{"compound": "HfZrCTe", "space_group": "P-3m1, #164", "system": "(11-20) slab, t_film = 3.5 Å", "method": "PBEsol", "work function [eV]": 3.98}
{"compound": "CoPt2Al4", "space_group": "R-3m, #166", "system": "(0001) slab, t_film = 6.8 Å", "method": "r2SCAN", "work function [eV]": 4.52}
{"compound": "TiNbSi4", "space_group": "F222", "system": "(110) surface, 8.3 Å film", "method": "r2SCAN", "work function [eV]": 4.23}
{"compound": "Pd6Ge2Sb", "space_group": "P-62m, #189", "system": "(10-10) slab, t_film = 6.2 Å", "method": "r2SCAN+SOC", "work function [eV]": 4.52}
{"compound": "SbSe2", "space_group": "P-3m1", "system": "sheet, 1 layer", "method": "LDA", "work function [eV]": 5.45}
{"compound": "HfZr2Rh2NiAl3", "space_group": "Amm2", "system": "(010) surface, 18.2 Å film", "method": "vdW-DF3-opt1", "work function [eV]": 4.00}
{"compound": "NiCu5Al6", "space_group": "Cmmm, #65", "system": "(010) slab, t_film = 6.2 Å", "method": "v2-sregTM", "work function [eV]": 4.70}
{"compound": "TiCrN", "space_group": "P4/nmm", "system": "(100) surface, 7.3 Å film", "method": "LDA", "remark": "doubtful", "work function [eV]": 3.60}
{"compound": "Sc5CN4", "space_group": "I4/m, #87", "system": "(001) slab, t_film = 9.0 Å", "method": "HISS", "remark": "doubtful: the cells may be in different spin or electronic states, so their differences needn't come from the stated change", "work function [eV]": 4.23}
{"compound": "V5W4Cr", "space_group": "P4/mmm, #123", "system": "(110) slab, t_film = 4.3 Å", "method": "HSE12s", "work function [eV]": 4.76}
{"compound": "CeRu4Sn6", "space_group": "I-42m, #121", "system": "(001) slab, t_film = 14.6 Å", "method": "HSE06", "work function [eV]": 4.75}
{"compound": "V2CoNi2Si4", "space_group": "P3m1, #156", "system": "(11-20) slab, t_film = 5.6 Å", "method": "PBEsol", "work function [eV]": 4.52}